dysprosium oxymolybdate in C2/c, #15 was studied in HSE06, where its energy of the cheapest swap of two unlike atoms equals 2.70 eV.
GdCo2Ga in Pmma, #51 was studied in r2SCAN, where its energy of the cheapest swap of two unlike atoms equals 0.43 eV.
Within r2SCAN, Zr2VAl3 in P63/mmc, #194 (elements: metals) is found to have an energy of the cheapest swap of two unlike atoms of 0.70 eV.
Mn28Ni in I-43m was studied in r2SCAN, where its energy of the cheapest swap of two unlike atoms equals -1.08 eV.